First-principles data

When BN (P63/mmc) is calculated with r2SCAN meta-GGA, the calculated band gap is 4.9 eV. In experiments on it, the band gap is 6.4 eV (hexagonal, approximate).
When CaNbO$_{4}$ (P-1, #2) is calculated with HSE06 with spin-orbit coupling, the calculated band gap is 4.7 eV.
We ran r²SCAN+rVV10 on InAsTe$_{3}$ (P2$_{1}$/m, #11) and found that its calculated band gap is 0.0 eV.
When Ba$_{2}$IrO$_{5}$ (Pnma, #62) is calculated with HSE06 hybrid DFT, the calculated band gap is 2.0 eV.
We ran HSE06 hybrid DFT on Si$_{2}$Se (Pmmn, #59) and found that its calculated band gap is 0.2 eV.
We ran HSE06 hybrid DFT on wurtzite-derived Zn$_{3}$MoN$_{4}$ and found that its calculated band gap is 3.3 eV.
We ran r2SCAN meta-GGA on Mn2Rh3Al (Cmmm) and found that its calculated band gap is 0.0 eV.